Simulation summary

| crystal | space group | system | functional | remark | result |
|---|---|---|---|---|---|
| tetragonal CsH4PdRb | I-4m2, tetragonal | - | PET-OMat-S (machine-learned potential) | - | enthalpy of formation -0.29 eV/atom |
| tetragonal CoMg2Sc2 | I4/mmm, tetragonal | - | PET-OMat-S (machine-learned potential) | - | enthalpy of formation -0.19 eV/atom |
| Tl2GeSe3 | P-1 | -0.75% biaxial strain in the (001) plane | DFT (PBEsol) | - | conduction-band effective mass 0.29 m0 |
| Sc2TaPO8 | Cmmm | at 6 GPa | PET-OMat-S (machine-learned potential) | - | volume per atom 10.6 A^3/atom |
| Mg2ZrSnN4 | P2/m | - | DFT (PBEsol) | - | conduction-band effective mass 0.47 m0 |
| hexagonal Ba2Cl2PTl | P-6m2, hexagonal | +3% biaxial strain in the (0001) plane | r2SCAN meta-GGA | - | E(ε) − E(0) 10.43 meV atom⁻¹; mean in-plane stress σ∥ (positive = tensile) 1.657 GPa |
| Pb2CrWO6 | Fm-3m | -1.6% uniaxial strain along [110] | r2SCAN meta-GGA | - | volume per atom 12.3 A^3/atom |
| orthorhombic CdMg2Se4Sn | Pmm2, orthorhombic | on the lattice of Mg2PbSnSe4 | DFT (PBEsol) | - | mean nearest-neighbor separation 2.816 Å; mean bond length between the Cd site and its 6 nearest neighbours 2.922 Å |
| orthorhombic GaMnNiRh | Pmmm, orthorhombic | - | r2SCAN meta-GGA | - | frequency of the lowest Γ-point optical mode (negative values denote imaginary frequencies) 134.8 cm⁻¹ |
| orthorhombic AlCuScSn | Pmmm, orthorhombic | - | OFR2 | - | electronic DOS in a window of about ±0.2 eV centered on the Fermi energy 0.316 states/eV per atom; ⟨vF⟩ 7.442 10⁵ m/s |
| trigonal molybdenum hexafluoride (MoF6) | P-31m, trigonal | at 1 GPa | r²SCAN+D3(BJ) | - | calculated E_gap 4.39 eV |
| MnCu4Cd5 | P4/mmm | - | PET-OMat-S (machine-learned potential) | - | volume per atom 16.6 A^3/atom |
| monoclinic indium monoselenide (InSe) | C2/m, monoclinic | +2% uniaxial strain along [100] | r²SCAN+D3(BJ) | doubtful: it relaxed to a cell whose proportions differ from the given one's by over 8% | volume per atom 26.6 A^3/atom |
| monoclinic MoO8V3 | P2/m, monoclinic | - | DFT-LDA | - | electronic DOS in a window of about ±0.4 eV centered on the Fermi energy 0.648 states/eV per atom; spin polarization around the Fermi energy 25.18 %; maximum spin magnetic moment on a single atom 0.805 Bohr magnetons |
| tetragonal Li2MnSe4Si | I-42m, tetragonal | - | r2SCAN meta-GGA | - | conduction-band effective mass 1.48 m0 |
| Sc5Sb4S | Immm | - | DFT-LDA | - | electronic DOS in a window of about ±0.2 eV centered on the Fermi energy 0.291 states/eV per atom |